| Compound | Symmetry | Case | Method | Remark | Result |
|---|---|---|---|---|---|
| MgLa2YO | P4/mmm | - | r²SCAN | - | DOS within ~0.4 eV of E<sub>F</sub> 0.809 states/eV per atom |
| In<sub>3</sub>GaAl<sub>2</sub>P<sub>3</sub>Sb<sub>2</sub>As | R3, No. 146 | - | HSE06 | - | calculated band-gap energy 0.29 eV |
| Cr<sub>2</sub>MnZnF<sub>8</sub> | C2/m, No. 12 | - | PBEsol+DMFT | not the ground state | largest long-lived d-shell local moment in the paramagnetic state 4.925 Bohr magnetons; largest instantaneous d-shell magnetic moment 4.932 Bohr magnetons |
| Hf<sub>3</sub>C<sub>2</sub>Si | P6<sub>3</sub>/mmc, No. 194 | - | PET-MAD-S 1.6 (machine-learned potential) | - | E<sub>f</sub> -0.98 eV per atom |
| YScCu | P31m, No. 157 | neutral Y-site vacancy (V<sub>Y</sub>), 27-site supercell, all Δμ = 0 relative to the elemental phases | LDA | doubtful: it includes the strain energy of another functional's geometry | E<sub>f</sub> 3.34 eV |
| YAgAl | P3m1 | Cu substituting for Ag, 1 in 18 | HSE06 | - | DOS within ~0.4 eV of E<sub>F</sub> 0.394 states/eV per atom |
| Pd2Cu13 | P-1 | neutral Cu vacancy (site 2 of 7), 30-atom cell | BEEF-vdW | - | DOS within ~0.4 eV of E<sub>F</sub> 0.308 states/eV per atom |
| Bi<sub>2</sub>Sn<sub>3</sub>As<sub>6</sub> | Cm, No. 8 | In atom occupying a Sn lattice site (In<sub>Sn</sub>) (site 1 of 3), 1 in every 9 substituted | GGA-PBEsol | - | ΔE<sub>sub</sub> 0.03 eV |
| Ti<sub>2</sub>PtPdIn<sub>2</sub> | P-6m2, No. 187 | Ga atom occupying an In lattice site (Ga<sub>In</sub>) (next to 3 Pd, 2 Pt and 6 Ti), 1 in every 12 substituted | GGA-PBEsol | - | DOS within ~0.4 eV of E<sub>F</sub> 0.725 states/eV per atom |
| In<sub>2</sub>Ga<sub>2</sub>Al<sub>3</sub>N<sub>7</sub> | Cm, No. 8 | B atom occupying an Al lattice site (B<sub>Al</sub>) (site 3 of 3), 1 in every 6 substituted | GGA-PBEsol | - | calculated largest energy gap near the Fermi level 1.373 eV; calculated electronic gap between occupied and empty levels 1.373 eV |
| La<sub>3</sub>Pt<sub>2</sub>Ge<sub>4</sub>(010) slab | C2/m, No. 12 | slab thickness = 4.3 Å | r²SCAN+D3(BJ)-ATM | - | DOS within ~0.2 eV of E<sub>F</sub> 0.758 states/eV per atom |
| PtSeTe | P3m1 | Fe substituting for Pt (site 2 of 4), 6.25% Fe | r²SCAN+rVV10 | - | cell length a 3.891 Å; c-axis lattice parameter 20.79 Å; ⟨d<sub>NN</sub>⟩ (dopant site, 6-fold coordination) 2.527 Å; relative change in mean atomic volume -0.177 % |
| TaRhCu4 | F-43m | - | rMS-RPBEl | - | DOS within ~0.4 eV of E<sub>F</sub> 0.408 states/eV per atom |
| MnP-type RhSb(001) slab | - | slab thickness = 6.3 Å | HSE06 | doubtful | workfunction 4.66 eV |
| ZrMoSeTe<sub>3</sub> | P3m1, No. 156 | - | HSE06 | - | DOS within ~0.4 eV of E<sub>F</sub> 0.203 states/eV per atom |
| Pd<sub>2</sub>ZnIn | Fm-3m, No. 225 | neutral Zn-site vacancy (V<sub>Zn</sub>), 32-atom supercell | GGA-PBEsol | - | DOS within ~0.4 eV of E<sub>F</sub> 0.389 states/eV per atom |
| GaAl<sub>4</sub>B<sub>3</sub>N<sub>8</sub> | Cm, No. 8 | neutral N-site vacancy (V<sub>N</sub>) (site 2 of 8), 32-atom supercell | SOGGA11 | - | net spin magnetisation per cell 0.999 Bohr magnetons; largest atomic spin magnetic moment 0.186 Bohr magnetons |
| Y<sub>5</sub>SbSe<sub>4</sub> | C2/m, No. 12 | Cl atom occupying a Se lattice site (Cl<sub>Se</sub>) (site 2 of 2), 1 in every 20 substituted | r²SCAN+SOC | doubtful: it includes the strain energy of another functional's geometry | ΔE<sub>sub</sub> 1.35 eV |
| Ti<sub>3</sub>Pt<sub>2</sub>PdZn<sub>2</sub>Al | Amm2, No. 38 | - | HSE06 | - | calculated band-gap energy 0.00 eV |
| YNiGa<sub>2</sub>(001) slab | Cmcm, No. 63 | slab thickness = 6.6 Å | SOGGA | - | calculated band-gap energy 0.00 eV |
| VNiGa<sub>2</sub> | P4/mmm, No. 123 | - | LDA | - | DOS within ~0.2 eV of E<sub>F</sub> 0.533 states/eV per atom; average Fermi velocity 3.444 10⁵ m/s |
| Ir₂Si | Pnma, orthorhombic | Bi incorporated on the Ir sublattice (site 1 of 2), substituted fraction x = 1/16 | GGA-PBEsol | - | ΔE<sub>sub</sub> 3.51 eV |
| Pd4Ag3 | I4/mmm | (101) surface, 8.3 Å film | rev-vdW-DF2 | - | workfunction 4.80 eV |
| AgP<sub>2</sub>F<sub>12</sub> | P-1, No. 2 | - | r²SCAN+D3(BJ) | - | V/N 12.1 Å3/atom |
| MgSc<sub>4</sub>C<sub>2</sub>S(11-20) slab | P-6m2, No. 187 | slab thickness = 8.4 Å | r²SCAN | - | surface energy 1.55 J/m^2 |
| Sr<sub>2</sub>Cu<sub>3</sub>AuSn<sub>4</sub> | P1, No. 1 | - | GGA-PBEsol | - | V/N 22.5 Å3/atom |
| La<sub>2</sub>Sc<sub>3</sub>(11-20) slab | R-3m, No. 166 | slab thickness = 6.8 Å | HSE06 | - | calculated band-gap energy 0.00 eV |
| Na<sub>2</sub>MnSnSe<sub>4</sub> | I-4, No. 82 | Al atom occupying a Mn lattice site (Al<sub>Mn</sub>), 1 in every 4 substituted | GGA-PBEsol | doubtful: the moment doesn't fit the electron count, so bands are partly filled on this k-mesh | net spin magnetisation per cell 4.25 Bohr magnetons; largest atomic spin magnetic moment 4.152 Bohr magnetons |
| Li4CuCl5 | R3m | Br substituting for Cl (site 5 of 5), 20% Br | DSH | doubtful: the k-mesh, or the interpolation on it, may be too coarse | calculated largest energy gap near the Fermi level 6.863 eV; calculated electronic gap between occupied and empty levels 6.863 eV |
| Pd<sub>2</sub>B(110) slab | Pnnm, No. 58 | slab thickness = 6.9 Å | MGGAC | - | DOS within ~0.2 eV of E<sub>F</sub> 0.320 states/eV per atom |
| LaAg<sub>2</sub>Al<sub>2</sub>(100) slab | I4/mmm, No. 139 | slab thickness = 9.0 Å | r²SCAN+D4 | - | surface energy 1.35 J/m^2 |
| CaAuZn<sub>3</sub> | - | (100) slab, approximately 8 Å thick, with Cu on the outermost Au sites | r²SCAN | - | calculated band-gap energy 0.00 eV |